Simulation summary

Compound	Case	Theory	Remark	Result
beta-Si3N4	K_{Si} center	DFT-HSE06	this charge state isn't settled	nearest-neighbor K-N distance (charge state +3) 2.46 Å; off-centre displacement of the K atom at charge +3 2.34 Å; nearest-neighbor K-N distance (charge state +2) 2.26 Å; off-centre displacement of the K atom at charge +2 1.45 Å; nearest-neighbor K-N distance (charge state +1) 2.26 Å; off-centre displacement of the K atom at charge +1 1.37 Å
GaN	K_{Ga} center	DFT-HSE06	-	nearest-neighbor K-N distance (charge state -2) 2.36 Å; off-centre displacement of the K atom at charge -2 0.24 Å